Task: estimate the r2SCAN result for an O atom (bonded to 1 Ga and 3 Zn; 3.56 Å from the defect) at interstitial H (charge +1; as a hydroxyl; nearest metals In at 2.7 Å, Zn at 2.8 Å, In at 2.8 Å, In at 3.1 Å and In at 3.1 Å) in amorphous InGaZnO4 generated with a cooling rate of 270 K/ps (remark: not checked against measurements; a learned potential made the glass; includes a lasting rearrangement of the glass; without the cell's charged background, about 0.2 eV higher per unit of positive charge; with the core hole its sign may differ).
Answer: initial-state O 1s binding-energy shift (relative to its element's mean in the defect-free film) 0.42 eV and initial-state O 1s binding-energy shift (relative to the same atom without the defect) 0.18 eV